First-principles data

monoclinic β-Ga2O3 (C2/m) with 1.11% of the O atoms replaced by H (6.3×10²⁰ cm⁻³), periodic array of neutral dopants, site beside 3 Ga (1 of them tetrahedral), at the undoped r2SCAN lattice, a competing form, moved to the site beside 3 Ga (2 of them tetrahedral), site symmetry m by r2SCAN meta-GGA (remark: not checked against measurements) -> energy relative to the preferred form with site symmetry m 0.18 eV, mean nearest-neighbor distance of H 1.970 Å, shortest nearest-neighbor distance of H 1.727 Å, longest nearest-neighbor distance of H 2.457 Å, displacement of H from the lattice site 0.30 Å
4H-SiC (P63mc) doped with tellurium to 1.0×10²¹ cm⁻³ (2.08% of the carbon sites), periodic array of neutral dopants, site beside 4 Si (hexagonal), at the undoped r2SCAN lattice, second-lowest competing form, site symmetry 3m by r2SCAN meta-GGA (remark: not checked against measurements) -> energy relative to the preferred form with site symmetry m 0.24 eV, mean nearest-neighbor distance of Te 2.377 Å, shortest nearest-neighbor distance of Te 2.360 Å, longest nearest-neighbor distance of Te 2.383 Å, displacement of Te from the lattice site 0.05 Å
rhombohedral InGaZnO4 (R3m) with W substituting for 11.1% of the Zn (1.4×10²¹ dopants per cm³), crystal with Ga and Zn in separate layers, periodic array of neutral dopants, at the undoped r2SCAN lattice, a competing form, site symmetry m by r2SCAN meta-GGA (remark: not checked against measurements) -> energy relative to the preferred form with site symmetry m 0.70 eV, mean nearest-neighbor distance of W 2.003 Å, shortest nearest-neighbor distance of W 1.828 Å, longest nearest-neighbor distance of W 2.172 Å, displacement of W from the lattice site 0.24 Å
β-Ga2O3 (C2/m) with In on 4.17% of the Ga sites (1.6×10²¹ cm⁻³), periodic array of neutral dopants, site beside 6 O, at the undoped r2SCAN lattice, a competing form, moved to the site beside 4 O, site symmetry m by r2SCAN meta-GGA (remark: not checked against measurements) -> energy relative to the preferred form with site symmetry m 0.65 eV, mean nearest-neighbor distance of In 2.002 Å, shortest nearest-neighbor distance of In 1.983 Å, longest nearest-neighbor distance of In 2.014 Å, displacement of In from the lattice site 0.05 Å
rhombohedral InGaZnO4 (R3m) with W substituting for 11.1% of the In (1.4×10²¹ dopants per cm³), crystal with Ga and Zn in separate layers, periodic array of neutral dopants, at the undoped r2SCAN lattice, a competing form, site symmetry m by r2SCAN meta-GGA (remark: not checked against measurements) -> energy relative to the preferred form with site symmetry m 0.95 eV, mean nearest-neighbor distance of W 2.035 Å, shortest nearest-neighbor distance of W 2.017 Å, longest nearest-neighbor distance of W 2.059 Å, displacement of W from the lattice site 0.02 Å
InGaZnO4 (R3m) with W on 11.1% of the Ga sites (1.4×10²¹ cm⁻³), crystal with Ga and Zn in separate layers, periodic array of neutral dopants, at the undoped r2SCAN lattice, a competing form, site symmetry 1 by r2SCAN meta-GGA (remark: not checked against measurements) -> energy relative to the preferred form with site symmetry m 0.07 eV, mean nearest-neighbor distance of W 1.980 Å, shortest nearest-neighbor distance of W 1.843 Å, longest nearest-neighbor distance of W 2.030 Å, displacement of W from the lattice site 0.30 Å, magnetic moment per dopant 1.95 μB
β-Ga2O3 (C2/m) with 4.17% Ge occupancy of the Ga sublattice (N_Ge = 1.6×10²¹ cm⁻³), periodic array of neutral dopants, site beside 4 O, at the undoped r2SCAN lattice, a competing form, moved to the site beside 6 O, site symmetry m by r2SCAN meta-GGA (remark: not checked against measurements) -> energy relative to the preferred form with site symmetry m 0.09 eV, mean nearest-neighbor distance of Ge 1.933 Å, shortest nearest-neighbor distance of Ge 1.885 Å, longest nearest-neighbor distance of Ge 1.993 Å, displacement of Ge from the lattice site 0.02 Å